DFT results

Compound & System & Method & Remark & Harmonic wavenumber (intensity-weighted mean) [cm-1] \\
\hline
α-cristobalite SiO2(101) with 4.9 single silanols per nm² & band of the O-H stretch of weakly hydrogen-bonded OH bonded to Si (4 modes per cell) at the reacting site after the step O-H* + MoOCl4 → O-MoOCl3* + HCl, 1.6 nm² cell & PBEsol & such values missed their lab check in r2SCAN+rVV10; the product may have lower forms & 3593 \\